First-principles data

compound & space group & functional & remark & result \\
\hline
Ir2Co3Ag & Pmm2 & PBEsol & - & a 2.652 Å; cell parameter along the b axis 3.641 Å; lattice parameter c 7.943 Å; theoretical density 14.48 g/cc; average nearest-neighbour interatomic distance 2.526 Å; mean separation ⟨d⟩ between silver and its 12 closest neighbors 2.666 Å \\
Pb$_2$CdS$_3$ & Immm & LAK & doubtful: it includes the strain energy of another functional's geometry & formation energy from the elements -0.7 eV/atom \\